crystal  symmetry  case  method  remark  result  expt.
Rh2O3(II)-type In2O3  -  -  r²SCANh, of the electrons alone, at long wavelengths  -  birefringence 0.018; refractive index 2.090  In2O3 (Ia-3): refractive index = 1.95 (at 1250 nm)
ZnAlAsSe  Pmn2_1  -  HSE06  -  computed least direct gap 2.54 eV; computed band gap with spin-orbit coupling 2.47 eV  -
Sr2Hf3O8  C2/m  -  a fit to the RPA's screening (on r²SCAN's bands)  -  inverse range of the screening 1.39 Å⁻¹  -
In2Te3Se2  C2/m  -  r²SCAN+rVV10 with the gap of HSE06, with independent particles  -  highest principal refractive index at 1550 nm 3.74  -
CaLaTiMoO6  P2_1  -  r²SCAN+U  -  bulk modulus 178 GPa  -
Li3CaPt2SnBi  P-4m2  -  r²SCAN, for the best-conducting or the mean polarisation  above a zero of ε1 at 1.82 eV that is too damped to count  energy of the lowest plasmon for the best-conducting or the mean polarisation 12.64 eV  -
matsubaraite (Sr4Ti5Si4O22)  C2/m  -  r2SCAN  -  bulk modulus 141 GPa  -
Ta2Tl2CS2  R-3m  -  vdW-DF3-opt2  -  magnetic moment 0.00 μB/atom  -
AlVS4  I222  -  r²SCAN+rVV10  -  bulk modulus 18 GPa  -
Cs2AgSbSe4  P-1  -  r²SCAN+rVV10  -  shear modulus 7 GPa; Young's modulus 19 GPa  -
BeSiS3  P-42m  -  r2SCAN  -  lattice thermal conductivity along a at 300 K by the Boltzmann equation in r2SCAN 11.88 W/(m K); lattice thermal conductivity along b at 300 K by the Boltzmann equation in r2SCAN 11.88 W/(m K); lattice thermal conductivity along c at 300 K by the Boltzmann equation in r2SCAN 13.15 W/(m K); free path beyond which half of the heat is carried at 300 K by the Boltzmann equation in r2SCAN 74.5 nm; mean lattice thermal conductivity with one isotope of each element at 300 K by the Boltzmann equation in r2SCAN 12.54 W/(m K); share of the heat-carrying phonons' scattering that is by four-phonon collisions at 300 K by the Boltzmann equation in r2SCAN 7.9 %  -
Mg4Ti3O10  P-1  -  r2SCAN  -  shear modulus 96 GPa; Young's modulus 244 GPa  -
In5Se2S4  C2/m  -  PBEsol  -  volume 23.1 Å³/atom  -
AcP  Fm-3m  temperature: 300, bands: hse06, carriers: electrons, doping: 19  strained cells' stresses (r²SCAN)  -  longitudinal modulus, as AMSET was given it 129 GPa  -
NaNb3O5F6  P6322  -  r²SCANh  -  formation energy -3.15 eV/atom  -
GaSiCN  R3m  -  r²SCANh  -  computed least direct gap 3.99 eV; density 4.81 g/cm³; energy above competing phases 76 meV/atom  -